Q: What does TASK give for oxygen vacancy near the Al$_2$O$_3$/GaN(0001) interface (depth 2.7 Å in a-Al$_2$O$_3$ from interface 1 with the Ga face (0001) of GaN, site with 3 Al neighbours) (remark: one site in one model; shallow levels aren't counted; includes a wider rearrangement of the stack; a lower structure may be missing)?
A: The q (E$_{VBM}$ ≤ E$_F$ ≤ E$_{CBM}$, GaN) is 2 e.

Q: What does DFT-r2SCAN give for an N vacancy near the interface of a Si$_3$N$_4$ layer on the polar faces of GaN (6.0 Å into GaN from interface 2, N-face GaN (000$\bar{1}$) / Si$_3$N$_4$, 4-fold Ga coordination) (remark: one site in one model; shallow levels aren't counted)?
A: The q (E$_{VBM}$ ≤ E$_F$ ≤ E$_{CBM}$, GaN) is 1 e.

Task: estimate the DFT-r2SCAN result for H_i near the SiO$_2$/GaN interface, both polar faces of GaN (z = 3.9 Å into the a-SiO$_2$ from interface 2, GaN N face (000$\bar{1}$) against amorphous SiO$_2$, coordination 1 O (q = +1) and 1 Ga (q = -1)) (remark: one site in one model; shallow levels aren't counted).
Answer: q (E$_{VBM}$ ≤ E$_F$ ≤ E$_{CBM}$, GaN) 1 e